Calculated properties

At the r²SCAN level, Gd₄Zr₃O₁₂ in P1̄ shows a hole mass (at 14° from [110]) of 8.8 m_e, a hole mass (at 20° from the normal to the ab plane) of 15 m_e and a hole mass (at 19° from [1−10]) of 32 m_e. At the r2SCAN+U level, Ni₃(PO₄)₂ in P2₁/c shows a hole mass (along c) of 5.4 m_e, a hole mass (normal to the bc plane) of 19 m_e and a hole mass (along b) of 33 m_e. At the r²SCAN level, GaAmTeO₆ in P3̄1c shows a hole mass (in the ab plane) of 10 m_e and a hole mass (along c) of 6.2 m_e. At the r2SCAN+rVV10 level, CaIn₂As₂ in P6₃/mmc shows a hole mass (in the ab plane) of 0.70 m_e and a hole mass (along c) of 0.052 m_e. At the r²SCAN level, K₄Nb₈SiO₁₈(PO₄)₄ in P4̄m2 shows a hole mass (in the ab plane) of 5.7 m_e. According to r2SCAN+rVV10, Cs₃TbAc₂Se₆ in C2/m has a hole mass (along a) of 0.93 m_e, a hole mass (along b) of 0.95 m_e and a hole mass (normal to the ab plane) of 3.4 m_e. According to r²SCAN, K₂PdCl₂F₄ in I4/mmm has a hole mass (in the ab plane) of 3.9 m_e and a hole mass (along c) of 2.5 m_e. At the r2SCAN+rVV10 level, Si(NH₃)₂F₄ in P2₁/c shows a hole mass (at 3° from [101]) of 1.7 m_e, a hole mass (along b) of 7.5 m_e and a hole mass (at 16° from [10−1]) of 12 m_e. According to r2SCAN+rVV10, C₆H₆MnN₄S₂ in P2₁/c has a hole mass (along b) of 19 m_e. At the r2SCAN+rVV10 level, CaAlCl5 in C2/c shows a hole mass (at 11° from a) of 6.2 m_e, a hole mass (along b) of 11 m_e and a hole mass (at 11° from the normal to the ab plane) of 27 m_e. According to r2SCAN+rVV10, Tl₂LaP₂S₇ in C2/m has a hole mass (along b) of 0.52 m_e, a hole mass (at 9° from the normal to the bc plane) of 1.8 m_e and a hole mass (at 9° from c) of 20 m_e. At the r²SCAN level, NaSr₂AcF₈ in Pmmm shows a hole mass (along b) of 1.4 m_e. According to r2SCAN+rVV10, CuInI₂Br₂ in P1 has a hole mass (at 7° from c) of 1.3 m_e, a hole mass (at 23° from [1−10]) of 3.2 m_e and a hole mass (at 18° from the normal to the bc plane) of 7.0 m_e. According to r²SCAN, Ca₂Ru₂O₇ in Ima2 has a hole mass (along b) of 3.3 m_e, a hole mass (along a) of 5.4 m_e and a hole mass (along c) of 15 m_e. At the r2SCAN+rVV10 level, NdHoCl3 in C2/m shows a hole mass (along b) of 1.2 m_e, a hole mass (along a) of 1.7 m_e and a hole mass (normal to the ab plane) of 50 m_e. According to r²SCAN, NaBiWMoO8 in I-4 has a hole mass (in the ab plane) of 1.1 m_e. At the r2SCAN+rVV10 level, K₂CeBr₂Cl₄ in C2/m shows a hole mass (at 21° from the normal to the ab plane) of 3.4 m_e, a hole mass (along b) of 6.8 m_e and a hole mass (at 2° from [10−1]) of 10 m_e. According to r²SCAN, Rb₂Li₃GaS₄ in Ibam has a hole mass (along c) of 1.1 m_e, a hole mass (along a) of 2.1 m_e and a hole mass (along b) of 4.2 m_e. According to r2SCAN+rVV10, Cs₂SeBr₂F₄ in I4/mmm has a hole mass (along c) of 0.13 m_e. At the r²SCAN level, imiterite (Ag₂HgS₂) in P2₁/c shows a hole mass (normal to the bc plane) of 0.64 m_e, a hole mass (along b) of 2.2 m_e and a hole mass (along c) of 2.9 m_e. According to r2SCAN+U+rVV10, Fe₂HBr₆ in P1̄ has a hole mass (at 4° from b) of 19 m_e. At the r2SCAN+U level, K2PbCoO4 in I-4 shows a hole mass (in the ab plane) of 1.7 m_e and a hole mass (along c) of 12 m_e. According to r2SCAN+U+rVV10, Tl2In2CrCl6 in C2/m has a hole mass (along b) of 9.3 m_e and a hole mass (at 6° from [101]) of 13 m_e. According to r2SCAN+rVV10, Cs2USb2S6 in C2/m has a hole mass (along b) of 1.1 m_e, a hole mass (along c) of 1.2 m_e and a hole mass (normal to the bc plane) of 18 m_e. At the r²SCAN level, Ba₆Ti₂Nb₁₀Si₈O₅₁ in P1 shows a hole mass (at 2° from [01−1]) of 3.8 m_e and a hole mass (at 3° from the normal to the bc plane) of 9.2 m_e. At the r2SCAN+rVV10 level, C₁₆H₁₄Cl₂O₃ in P2₁ shows a hole mass (at 7° from the normal to the bc plane) of 2.1 m_e and a hole mass (at 7° from c) of 3.9 m_e. At the r2SCAN+rVV10 level, LiTl₂GaI₄ in P2/m shows a hole mass (along b) of 0.27 m_e, a hole mass (at 9° from c) of 0.33 m_e and a hole mass (at 9° from the normal to the bc plane) of 0.43 m_e. At the r2SCAN+rVV10 level, K2Sb4S7 in C2/c shows a hole mass (at 8° from c) of 1.2 m_e, a hole mass (at 8° from the normal to the bc plane) of 2.9 m_e and a hole mass (along b) of 5.5 m_e. According to r2SCAN+rVV10, LiZnH₃ in P2₁/m has a hole mass (at 2° from a) of 0.42 m_e, a hole mass (along b) of 0.68 m_e and a hole mass (at 2° from the normal to the ab plane) of 9.9 m_e. At the r²SCAN level, Tl₂Cr₃O₁₂ in Pbcn shows a hole mass (along b) of 5.7 m_e, a hole mass (along c) of 6.0 m_e and a hole mass (along a) of 12 m_e. At the r2SCAN+U level, natrochalcite-type NaNi₂H₃S₂O₁₀ shows a hole mass (along b) of 1.5 m_e, a hole mass (at 3° from a) of 4.6 m_e and a hole mass (at 3° from the normal to the ab plane) of 21 m_e. According to r²SCAN, KHo(CO3)2 in C2/c has a hole mass (at 12° from [101]) of 2.1 m_e, a hole mass (along b) of 2.7 m_e and a hole mass (along [10−1]) of 14 m_e.